Ag2AuZn6 (C2/c) was studied in DFT-r2SCAN, where its formation energy equals 0.0 eV per atom.

Within DFT-r2SCAN, KPO3 (P21/c) is found to have a formation energy of -2.4 eV per atom. In experiments on KPO3 (monoclinic, P21/c), the formation enthalpy is -1246 kJ/mol.

Within DFT-r2SCAN, cubic BiAg4Mg (F-43m) is found to have a formation energy of 0.0 eV per atom.

Within r2SCAN+rVV10, tetragonal BiBa2 (P4/nmm) is found to have a formation energy of -1.0 eV per atom.

Within r2SCAN+rVV10, tetragonal Sc2Ba3O5Br2 (I4/mmm) is found to have a formation energy of -3.3 eV per atom.

Within DFT-r2SCAN, hexagonal Al3AuMg3Si2 (P-62m) is found to have a formation energy of -0.3 eV per atom.

rhombohedral WYRa2O6 (R-3m) was studied in r2SCAN+U, where its formation energy equals -3.1 eV per atom.

Within DFT-r2SCAN, triclinic Pt7Ni4Fe (P-1) is found to have a formation energy of -0.1 eV per atom.

monoclinic Ga2Cs2TeS3 (Cm) was studied in r2SCAN+rVV10, where its formation energy equals -1.1 eV per atom.

monoclinic Ga2Zr6C (P2_1/c) was studied in DFT-r2SCAN, where its formation energy equals -0.5 eV per atom.

KGe2Cl5 (I4/mcm) was studied in r2SCAN+rVV10, where its formation energy equals -1.3 eV per atom.

Within r2SCAN+rVV10, C12H23Al2NO (P-1) is found to have a formation energy of -0.2 eV per atom.

monoclinic KSe3 (C2) was studied in r2SCAN+rVV10, where its formation energy equals -0.5 eV per atom.

cubic Ni4AgSe8 (F-43m) was studied in DFT-r2SCAN, where its formation energy equals -0.3 eV per atom.

monoclinic HfCr2S4 (C2/m) was studied in DFT-r2SCAN, where its formation energy equals -1.2 eV per atom.

Within DFT-r2SCAN, Ti3Zn2Al2 (Immm) is found to have a formation energy of -0.3 eV per atom.